DFT results

1. monoclinic ZrO2 [P21/c], Sr on Zr's site next to Ti on Zr's site, charge -2: DFT (r2SCAN) (remark: such values missed their lab check, which had only other elements) initial-state Zr 3d core-level binding energy shift relative to the pristine crystal for an atom 3.1 Å from the defect center -0.33 eV, initial-state Zr 3d core-level binding energy shift relative to the pristine crystal for an atom 4.3 Å from the defect center -0.53 eV